Calculated properties

atomic F adsorbed on bare anatase TiO2(101), coverage 0.86 per nm² by r2SCAN+rVV10 => shortest bond from adsorbate F to surface Ti 1.76 Å
HF adsorbed on bare TiN(100), coverage 0.86 per nm², reacted: split into F (on Ti) and H (on Ti), 1 F-H bond opened by rev-vdW-DF2 => shortest bond from adsorbate F to surface Ti 1.82 Å
CH₂F₂ adsorbed on bare TiSi₂(001), Strukturbericht type C54, coverage 0.64 per nm², intact by rev-vdW-DF2 (remark: the thin slab distorts; the surface is metastable, as it has a lower form) => shortest bond from adsorbate F to surface Ti 2.25 Å